Simulation summary

rhombohedral MoCeN3 (R-3c) | r2SCAN meta-GGA (remark: the magnetic order is undecided) | largest atomic magnetic moment: 0.30 μ_B | net magnetization: 0.08 T | abs(P(EF)): 65 % | min(E_non-FM) − EFM: 4 meV per magnetic atom
NaYbS2 (R-3m) | r²SCAN+U | energy of the trivalent state relative to the divalent state: -1.54 eV per ion | divalent-to-trivalent volume collapse: 3.7 %
Sc2S3-type lutetium sesquiselenide | PBEsol, Reuss's bound at 300 K | BR (300 K, PBEsol): 44.2 GPa
hexagonal GaCuCe (P-62m) | GGA-PBE | mass density: 7.70 g cm⁻³ | E_hull (compound itself excluded from the hull): 41 meV per atom | atomisation energy per atom: 3.88 eV per atom | total DOS at the Fermi energy: 2.16 per eV per atom
AcCoO3 (Pm-3m) | r2SCAN meta-GGA | mass density: 9.44 g cm⁻³ | atomisation energy per atom: 5.88 eV per atom
triclinic Co2O2(SO4)·3H2O (P1) | r²SCAN+rVV10 | magnetic moment per atom: 0.00 μB per atom
orthorhombic Lu2SrSe4 (Pnma) | HSE06 hybrid DFT | calculated minimum direct band gap: 2.17 eV
1144-type Fe4SrCsAs4 | r²SCAN+rVV10 | heat of formation: -0.50 eV per atom
CuInGeS4 (I-4) | r²SCAN+rVV10 | mass density: 4.11 g cm⁻³ | E_hull (compound itself excluded from the hull): 2 meV per atom | atomisation energy per atom: 3.85 eV per atom; vs lab value: CuInGeS4 (tetragonal): density = 4.09 g/cm³ (calculated from lattice parameters, X-ray)
orthorhombic PtTiAs (Pnma) | r2SCAN meta-GGA | calculated band gap: 0.00 eV
tetragonal MoSbO4 (I4_1md) | r²SCAN+U | largest atomic magnetic moment: 1.68 μ_B | net magnetization: 0.00 T | min(E_non-FM) − EFM: -39 meV per magnetic atom
UMn2 (C2/m) | r2SCAN meta-GGA | calculated band gap: 0.00 eV; vs lab value: UMn2 (MgCu2 type, Fd-3m): band gap = 0 eV (metallic, no gap)